With r²SCAN, we obtain for an In atom (neighbours O at 2.16, 2.17, 2.19 and 2.28 Å; H at 1.76 Å; nearest metal Zn at 3.07 Å; 1.76 Å from the defect) at interstitial H (charge -1; as H on metal; nearest metals In at 1.8 Å, Zn at 2.1 Å, In at 2.8 Å, Ga at 3.1 Å and Zn at 3.3 Å) in amorphous InGaZnO$_{4}$ generated with a cooling rate of 270 K/ps (remark: such values missed their lab check, which had only other elements; a learned potential made the glass; usually not the lowest form at this charge; includes a lasting rearrangement of the glass) a C_Q (e²qQ/h) of ¹¹⁵In of -352 MHz and an EFG asymmetry parameter η of 0.70. Calculations on an In atom (bonded to 6 O at 2.06 to 2.30 Å) in a-In-Ga-O (cation ratio In:Ga = 3:1) (melt-quench model no. 2, without defects) with r²SCAN (remark: such values missed their lab check, which had only other elements; a learned potential made the glass) yield a C_Q (e²qQ/h) of ¹¹⁵In of 204 MHz and an EFG asymmetry parameter η of 0.81. Calculations on an In atom (bonded to 6 O; 3.67 Å from the defect) at an O vacancy (charge +2; the missing O was bonded to 4 In; nearest metals In at 2.3 Å, In at 2.3 Å, In at 2.6 Å, In at 2.6 Å and In at 3.3 Å) in non-crystalline In–Ga–Zn oxide with [In]:[Ga]:[Zn] = 4:2:3 with LAK on r²SCAN geometries (remark: such values missed their lab check, which had only other elements; a learned potential made the glass) yield a C_Q (e²qQ/h) of ¹¹⁵In of -282 MHz. Calculations on an In atom (bonded to 6 O; 2.52 Å from the defect) at interstitial H (charge -1; as a hydroxyl; nearest metals Zn at 2.4 Å, In at 2.5 Å, In at 2.6 Å, In at 2.9 Å and In at 3.1 Å) in non-crystalline In–Ga–Zn oxide with [In]:[Ga]:[Zn] = 5:1:3 with r²SCAN (remark: such values missed their lab check, which had only other elements; a learned potential made the glass; it may ionize in a larger cell; metals trap two of the electrons, and in HSE06 such forms are almost never as stable as charge +1; includes a lasting rearrangement of the glass; the sign means little, as η is near 1) yield a C_Q (e²qQ/h) of ¹¹⁵In of -95 MHz and an EFG asymmetry parameter η of 0.97. Calculations on an In atom (bonded to 5 O at 2.07 to 2.31 Å) in amorphous In-Ga-Zn oxide (In:Ga:Zn = 2:1:1) (defect-free, quenched sample 1) with r²SCAN (remark: such values missed their lab check, which had only other elements; a learned potential made the glass) yield a C_Q (e²qQ/h) of ¹¹⁵In of -250 MHz and an EFG asymmetry parameter η of 0.45. With r²SCAN, we obtain for an In atom (bonded to 5 O; 3.10 Å from the defect) at interstitial H (charge +1; as a hydroxyl; nearest metals In at 2.6 Å, In at 2.6 Å, In at 2.6 Å, In at 3.1 Å and In at 3.5 Å) in amorphous In2O3 (remark: such values missed their lab check, which had only other elements; a learned potential made the glass) a C_Q (e²qQ/h) of ¹¹⁵In of 219 MHz and an EFG asymmetry parameter η of 0.69. With LAK on r²SCAN geometries, we obtain for an In atom (bonded to 6 O; 2.52 Å from the defect) at interstitial H (charge +1; as a hydroxyl; nearest metals Ga at 2.3 Å, In at 2.5 Å, In at 2.5 Å, Ga at 2.7 Å and Ga at 2.9 Å) in amorphous In-Ga oxide (In:Ga = 1:2) (remark: such values missed their lab check, which had only other elements; a learned potential made the glass) a C_Q (e²qQ/h) of ¹¹⁵In of 235 MHz. Calculations on an In atom (bonded to 5 O; 3.16 Å from the defect) at an O vacancy holding one H (charge +1; as H on metal; the missing O was bonded to 1 In and 2 Zn; nearest metals Zn at 1.9 Å, In at 2.0 Å, Zn at 2.0 Å, In at 3.2 Å and Zn at 3.3 Å) in a-In-Zn-O (cation ratio In:Zn = 1:2) with r²SCAN (remark: such values missed their lab check, which had only other elements; a learned potential made the glass) yield a C_Q (e²qQ/h) of ¹¹⁵In of 309 MHz and an EFG asymmetry parameter η of 0.47.